Within binary-encounter-Bethe (BEB) theory on G0W0 levels//ωB97X-D3(BJ), gaseous FeCpMe(CO)2 (name: dicarbonyl(cyclopentadienyl)(methyl)iron) (remark: not checked against measurements) is found to have a total electron ionization (EI) cross-section maximum of 24.8 Å² and an electron energy E_max at peak ionization cross section of 85 eV.